DFT results

| Crystal | Space group | System | Functional | Remark | Result | measured |
|---|---|---|---|---|---|---|
| Nb₂Pd₅Te₅ | C2 | - | r²SCAN+rVV10 | - | mean atomic volume 24.3 Å³ per atom | - |
| Zn₂NiO₄ | Cmmm | - | r2SCAN | - | D_calc 5.78 g/cm3; decomposition energy ΔEd (compound minus competing phases) 46 meV/atom; E_coh per atom 4.00 eV atom⁻¹ | - |
| Sr₂AgReO₆ | P2₁/c | temperature: 300 | Boltzmann equation in PET-OMAD, on a structure that the potential relaxed and DFT didn't | - | coherence (tunnelling) conductivity normalised to total κL at 300 K (BTE, MLIP force constants) 23 %; four-phonon scattering rate normalized to the total rate for heat-carrying phonons at 300 K (BTE with MLP force constants) 10 %; mean free path above which phonons carry half of the heat at 300 K (Boltzmann transport, machine-learned potential) 10.0 nm | - |
| tetragonal lead titanate | P4mm | - | r2SCAN | - | energy separation to the next band at the valence band maximum 2.38 eV; minimum CB to CB+1 separation ΔE_min around the CBM 1.01 eV; closest approach in energy of the top valence band to the next lower band around the VBM 2.11 eV | - |
| Li₂ZrTe₃ | C2/m | - | r2SCAN | - | D_calc 5.13 g/cm3; decomposition energy ΔEd (compound minus competing phases) 27 meV/atom; E_coh per atom 3.71 eV atom⁻¹ | - |
| bismuth triborate (BiB₃O₆) | C2 | - | HSE06 | without LO-TO splitting | highest Γ-point phonon frequency 1443 cm-1 | - |
| ThIrSb | F-43m | gap: HSE06, wavelength: 589, thickness: 500 | HSE06, changed by as much as spin-orbit coupling changes PBE's | - | theoretical E_gap with SO coupling 0.96 eV | - |
| KEuSnF₆ | P6̄ | - | r²SCAN+rVV10 | - | theoretical electronic band gap 0.00 eV | - |
| NaCaVO₄ | Cmcm | - | r2SCAN | - | high-frequency dielectric constant ε∞ 3.15; lowest Γ-point optical vibrational wavenumber 60 cm-1; highest zone-centre vibrational frequency including the LO shift 960 cm-1 | - |
| Cs₂SBr₄ | P4/mmm | gap: HSE06, wavelength: 589, thickness: 500 | HSE06 (with r²SCAN's spin-orbit coupling added) | - | theoretical E_gap with SO coupling 2.79 eV; theoretical Eg^dir − Eg (with SOC) 0.02 eV | - |
| Cs₃OBr | P6₃/mmc | - | r²SCAN+rVV10 | - | ΔEf -1.58 eV atom⁻¹ | - |
| CsThCuAu₃ | P3m1 | - | r2SCAN | - | D_calc 9.99 g/cm3; decomposition energy ΔEd (compound minus competing phases) 101 meV/atom; E_coh per atom 3.87 eV atom⁻¹; electronic density of states at the Fermi level N(EF) 0.57 per eV per atom | - |
| Ba8Ge | I4/mmm | - | a learned potential, on a structure that the potential relaxed and DFT didn't | - | MLIP-relaxed volume (no DFT relaxation) 52.71 Å³ per atom; MLIP formation energy (MLIP-relaxed structure, no DFT relaxation) -0.068 eV atom⁻¹; energy relative to competing phases from a machine-learning potential, on a geometry optimized with the potential but not with DFT 127 meV/atom | - |
| Sr2ThS3 | P-3m1 | wavelength: 633, thickness: 200 | PBEsol | - | lowest plasma energy ħω_p over all polarisations 0.85 eV; intermediate-to-maximum principal plasma frequency ratio 1; reflectance R at λ = 633 nm 14 %; plasmonic quality factor −ε1/ε2 at 633 nm 0.00; L* 48; a* value -10 | - |
| Cs₃Pb₂I₂Br₅ | I4/mmm | - | r²SCAN+rVV10 | - | ΔEf -1.49 eV atom⁻¹ | - |
| trigonal antimony triiodide | - | - | r²SCAN+rVV10 | - | ΔEf -0.37 eV atom⁻¹ | formation enthalpy = -23 kcal/mol (BiI3 type, 298 K) |